First-principles data

Formula & Space group & Case & Method & Electron affinity [eV] \\
\hline
SrPtO3 (strontium platinum oxide) & Cmcm, orthorhombic & (110) surface plane, 12.2 Å film & r2SCAN meta-GGA & 4.15 \\
Mg2ZnTe3 & Cc & (010) surface, 13.4 Å film & r2SCAN meta-GGA & 3.23 \\
(100)-oriented FrLiZnPo2 surface & I-4m2, tetragonal & 9.1 Å film & r2SCAN meta-GGA & 3.06 \\
In5GaP6 (indium gallium phosphide) & C2, monoclinic & (100) surface plane, 12.3 Å film & HISS & 3.63 \\
beta-As2Te3 & R-3m, rhombohedral & free-standing 2D crystal, 1 layer & PBEsol+D3 & 4.18 \\
(010)-oriented orthorhombic AgInSe2 surface & - & 17.1 Å film & DFT (PBEsol) & 4.84 \\
Ga2SeS & P2/m & sheet, 2 layers & MS0 & 3.67 \\
(010)-oriented PbSnSTe surface & P2_1/m, monoclinic & 6.5 Å film & DFT (PBEsol) & 4.11 \\